## YbPd2 (space group Fd-3m)
SCAN results
atomic volume: 17.6 Å³/atom

## Cd6SSe3Te2 (space group Pm)
HSE06 results
calculated largest gap near EF: 0.944 eV
calculated occupied-unoccupied gap: 0.944 eV